At the HSE06 level, LaScNi2Al4 (#38) (remark: doubtful: it includes the strain energy of another functional's geometry) shows a ΔH_f of -0.62 eV per atom. At the optB88-vdW level, Ga4P3As (#166) (remark: doubtful: it includes the strain energy of another functional's geometry) shows a ΔH_f of -0.02 eV per atom. At the MACE-MPA-0 (machine-learned potential) level, Zr3Ir2NiZnAl2 (Amm2) shows a ΔH_f of -0.77 eV per atom. According to LDA, MgZnPbSnS4 (#10) (remark: doubtful: it includes the strain energy of another functional's geometry) has a ΔH_f of -0.76 eV per atom. According to optPBE-vdW, TiNbMoSi6 (P2) has a ΔH_f of -0.41 eV per atom. At the r2SCAN level, RbNaTeBr4Cl2 (C2) shows a ΔH_f of -1.26 eV per atom. At the LDA level, ZrSn2S3Se3 (#156) (remark: doubtful: it includes the strain energy of another functional's geometry) shows a ΔH_f of -0.78 eV per atom. According to r²SCAN+rVV10, Sc3InO (#221) has a ΔH_f of -1.67 eV per atom. At the r2SCAN level, BeCd2ZnTe4 (#160) shows a ΔH_f of -0.48 eV per atom. According to LDA, PdAu3N (#221) has a ΔH_f of 0.55 eV per atom. According to PBEsol, LuMoO4Br (P-1) has a ΔH_f of -2.45 eV per atom. At the PET-OMat-S (machine-learned potential) level, WMoRuNi (#47) shows a ΔH_f of 0.00 eV per atom. At the MS2 level, NaSbSSe (R3m) (remark: doubtful: it includes the strain energy of another functional's geometry) shows a ΔH_f of -0.65 eV per atom. At the HSE06 level, YRhBC (P4/nmm) shows a ΔH_f of -0.64 eV per atom. At the PET-OMAD-S (machine-learned potential) level, InGa5As6 (#157) shows a ΔH_f of -0.28 eV per atom. According to HSE06, TiAu2Ga (#194) has a ΔH_f of -0.26 eV per atom.